DFT results

r2SCAN meta-GGA run on B1 zinc(II) oxide, +2% uniaxial strain along [110] finished: energy relative to the unstrained structure = 2.039 meV per atom, stress along the uniaxial loading direction (positive for tension) = 3.807 GPa
LAK run on scandium titanium tantalum oxide ScTiTaO6 (space group P4_2nm), on the lattice of AlTiTaO6 finished: calculated energy gap = 3.22 eV
DFT (PBE) run on Sr2HfNbO6 (space group I4/m), -2.25% biaxial strain in the (100) plane, other dimensions held finished: calculated energy gap = 0.00 eV
DFT-LDA run on rock-salt hafnium mononitride (space group Fm-3m) finished: incompressibility = 307 GPa; vs experimental value: bulk modulus = 306 GPa (rock salt, from single-crystal elastic constants)